| Crystal | Case | Theory | Remark | Result |
|---|---|---|---|---|
| bare Co(0001) | surface Co atom (bonded to 9 Co, and to O and C of the adsorbate; 0.1 Å above the adsorbate-free surface's top heavy atom) beside the adsorbed product of the step W(CO)5* → W(CO)4* + CO* (earlier: W(CO)6 dissociates at its bond to CO), coverage 1.19 per nm² | r²SCAN ΔSCF on r²SCAN+rVV10 geometries | its lab check passed, but had no case like this; its calibration, in a metal, may not carry over; the product may have lower forms; about the mean of a spin-split line | Co 2p3/2 BE (vs. E_F, one-point calibration to experiment) 778.32 eV |
| clean Si-Co-Si trilayer-terminated CoSi2(111) | surface Co atom (bonded to 7 Si, and to W of the adsorbate; 0.7 Å below the adsorbate-free surface's top heavy atom) beside intact adsorbed WOCl4, coverage 0.91 per nm² | r²SCAN ΔSCF on r²SCAN+rVV10 geometries | its lab check passed, but had no case like this; partly dissociated, with a bond stretched by over 18%; its calibration, in a metal, may not carry over; at best metastable, as a reacted form is lower | Co 2p3/2 BE (vs. E_F, one-point calibration to experiment) 778.53 eV |
| silicon (100) surface in the 2×1 reconstruction with one hydrogen atom bonded to each dimer atom | Co atom (in C2HCoO2; bonded to H and 2 C, and to 3 Si of the surface) of the adsorbed product of the step Si-H* + CoCp(CO)2 → Si-Co(CO)2* + CpH, coverage 0.85 per nm² | r²SCAN ΔSCF on r²SCAN+rVV10 geometries | its lab check passed, but had no case like this; its calibration, in a metal, may not carry over; the product may have lower forms; less sure for a transition metal in a compound | E_B(Co 2p3/2) (adsorbate-free surface E_vac = 0, calibrated to one experimental line) 784.22 eV |
| bare Mo(110) | Co atom (in C11H10Co2O5; bonded to 4 C and Co, and to Mo of the surface) of the adsorbed product of the step CCTBA → CO* + C11H10Co2O5* (CCTBA dissociates at its Co-C bond), coverage 0.89 per nm² | r²SCAN ΔSCF on r²SCAN+rVV10 geometries | its lab check passed, but had no case like this; its calibration, in a metal, may not carry over; the product may have lower forms; less sure for a transition metal in a compound | Co 2p3/2 BE (vs. E_F, one-point calibration to experiment) 779.24 eV |
| adsorbate-free Ir (111) facet | Co atom (bonded to 6 C, and to 3 Ir of the surface) of intact adsorbed CoCp2, coverage 0.98 per nm² | r²SCAN ΔSCF on r²SCAN+rVV10 geometries | its lab check passed, but had no case like this; partly dissociated, with a bond stretched by over 18%; may be in another magnetic state; its calibration, in a metal, may not carry over; less sure for a transition metal in a compound | Co 2p3/2 BE (vs. E_F, one-point calibration to experiment) 778.26 eV |